- CuGaTeS (space group Cc): HSE06 theoretical E_gap 1.6 eV
- dipotassium molybdate (K2MoO4) (space group C2/m, No. 12), (11-1) surface: r2SCAN γ_surf 0.3 J/m2
- Sr3B2S6 (space group C2/c, No. 15): r2SCANh theoretical Eg^dir 3.33 eV, mass per unit volume 3.08 g/cm^3, signed distance to the hull of all other phases (positive above) -16 meV/atom
- ReWHf (space group Imma, No. 74), (010) surface: r2SCAN γ_surf 3.2 J/m2